First-principles data

Crystal	Space group	Theory	Result
Zr₅Co₂Bi	No. 140	r2SCAN meta-GGA	computed Eg (with SOC) 0.00 eV
ordered Sn₀.₅Ge₀.₅O₂	No. 65	r2SCAN meta-GGA	ratio of bulk modulus to shear modulus 1.95; longitudinal sound velocity vL 7.64 km/s; sound velocity vT (shear mode) 4.22 km/s; mean sound velocity vm 4.70 km/s; ΘD 635 K; minimum lattice thermal conductivity 1.8 W m-1 K-1
YVSe₄	No. 2	r2SCAN+rVV10	ratio of bulk modulus to shear modulus 2.02; longitudinal sound velocity vL 2.70 km/s; sound velocity vT (shear mode) 1.48 km/s; mean sound velocity vm 1.65 km/s; ΘD 162 K; minimum lattice thermal conductivity 0.34 W m-1 K-1
Sc₆Ir₅Pd	No. 65	r2SCAN meta-GGA	volume 16.8 A^3/atom
hexagonal barium hydride	-	r2SCAN meta-GGA	electric field gradient Vzz at Ba 15.2 ×10²¹ V/m²; EFG asymmetry parameter η at the Ba site 0.00; Ba NQCC (absolute value) 86.9 MHz; highest ν_NQR(Ba) 43.5 MHz
TiNbMoAl	F-43m	r2SCAN meta-GGA	formation energy -0.28 eV/atom
CdGa2Br2Cl6	P-3	r2SCAN+rVV10	m* of holes parallel to the (001) plane 2.8 m₀
SrCaAg₂F₆	No. 14	r2SCAN meta-GGA	∂Eg/∂p -17.6 meV/GPa; computed ∂Eg/∂(ln V) 1.04 eV; computed direct band gap deformation potential ∂Eg,dir/∂ln V 1.10 eV; incompressibility K 59.2 GPa
Zr5Bi	Cmmm	r2SCAN meta-GGA	mean imaginary dielectric constant ε₂ due to interband transitions at wavelengths of 800 to 2500 nm 47
YZnAsO	No. 166	r2SCAN meta-GGA	elastic constant C11 180 GPa; elastic constant C12 66.3 GPa; elastic constant C13 52.8 GPa; elastic constant C33 182 GPa; elastic constant C44 47.4 GPa; elastic constant C14 -3.9 GPa
ScTaO₄ (scandium tantalate)	No. 15	r2SCAN shifted to the HSE06 gap	RI at 589 nm (along b) 2.12; 589 nm refractive index along an indicatrix axis inclined at 59° to a 2.16; principal refractive index at 589 nm (axis inclined 17° to c) 2.25
YMg₄Pd₂	No. 136	r2SCAN meta-GGA	average Y Bader charge 1.68 e; average Mg Bader charge 1.27 e; average Pd Bader charge -3.37 e
CuGa2	Fm-3m	r2SCAN meta-GGA	wavelength of the dip in reflectivity 620 nm; reflectivity at the bottom of the spectral dip 50 %
Ca₂Zn₂Ga	No. 12	r2SCAN meta-GGA	lightness (L*) 82; redness (a*) -1; b* coordinate in CIELAB colour space 8; chroma in the CIE L*a*b* colour space 8
LaCu4Si3	P4/mmm	r2SCAN meta-GGA	bulk resistivity times mean free path along the axis where the product is largest 14.5 ×10⁻¹⁶ Ω m²
C4H6CdO2S4	C2/c	r2SCAN+rVV10	K0 18 GPa
BaZnSn4	Cmcm	r2SCAN meta-GGA	average Bader volume of Ba 29.2 Å^3; average Bader volume of Zn 20.9 Å^3; average Bader volume of Sn 32.1 Å^3
Co2OF3	Imma	r2SCAN+U	CBM effective mass 6.60 m₀
BaAg₄F₁₂	No. 229	r2SCAN meta-GGA	electric field gradient Vzz at Ag 1.38 ×10²¹ V/m²; EFG asymmetry parameter η at the Ag site 0.00; electric field gradient Vzz at Ba 0.00 ×10²¹ V/m²; electric field gradient Vzz at F 21.5 ×10²¹ V/m²; EFG asymmetry parameter η at the F site 0.12
Y₂Pd₃Al	No. 194	r2SCAN meta-GGA	4d-projected electron count per Y site in the occupied bands 2.0; barycentre of the filled part of the Y 4d band referenced to the Fermi energy -2.47 eV; 4d-projected electron count per Pd site in the occupied bands 9.3; barycentre of the filled part of the Pd 4d band referenced to the Fermi energy -3.55 eV; 3p-projected electron count per Al site in the occupied bands 2.3; barycentre of the filled part of the Al 3p band referenced to the Fermi energy -2.87 eV
Ti3W2O12	Pbcn	r2SCAN meta-GGA	distance between the nearest titanium and oxygen atoms 1.76 angstrom; distance between the nearest tungsten and oxygen atoms 1.86 angstrom
GdUH2I4	P-6m2	r2SCAN+rVV10	volume 27.6 A^3/atom
PtAgB	R-3m	r2SCAN meta-GGA	wavelength of the dip in reflectivity 660 nm; reflectivity at the bottom of the spectral dip 53 %
L12 ScGa3	Pm-3m	r2SCAN meta-GGA	lightness (L*) 87; redness (a*) -3; b* coordinate in CIELAB colour space -1; chroma in the CIE L*a*b* colour space 3